Simulation summary

LAK on r2SCAN geometries predicts that an In atom (neighbours O at 2.06, 2.07, 2.12, 2.20 and 2.21 Å; nearest metal Ga at 2.92 Å; 2.49 Å from the defect) at an O vacancy holding two H (charge +1; as two H on metals; the missing O was bonded to 2 In and 1 Ga; nearest metals Ga at 1.7 Å, In at 2.0 Å, In at 2.4 Å, Ga at 3.3 Å and Zn at 3.9 Å) in amorphous InGaZnO4 of low density (4.75 g/cm³) (remark: a learned potential made the glass; the structure isn't a minimum in HSE06; the isotropic part lacks core polarization; this form is never the stable one in HSE06) has a ¹¹⁵In Fermi contact hyperfine coupling of -129 MHz, a ¹¹⁵In A-tensor principal value (smallest by absolute value) of -122 MHz, an intermediate-magnitude principal value of the ¹¹⁵In hyperfine tensor of -131 MHz and a principal value of A(¹¹⁵In) with the largest magnitude of -133 MHz.